Calculated properties

non-crystalline SiO$_2$ with 4.1 surface OH groups per square nanometer, reaction O-H* + MoCp2H2 → O-MoH(C5H5)2* + H2 (MoCp2H2 = bis(cyclopentadienyl)dihydridomolybdenum) at a full inhibitor layer of bis(dimethylamino)dimethylsilane (bound by SiMe2(NMe2)2 + H* → SiC4H12N* + C2H7N; 2.1 per nm²), 1.45 nm² cell by r2SCAN+rVV10 (remark: a spectator ligand has slipped on or left its metal; an unconfirmed saddle; one patch of a glass that a learned potential made; the slab has a lower form) → reacting H-H distance at the TS 0.92 angstrom, Mo–O distance between the reacting atoms in the transition state 2.32 angstrom, O–H distance between the reacting atoms in the transition state 1.38 angstrom, Mo–H distance between the reacting atoms in the transition state 1.85 angstrom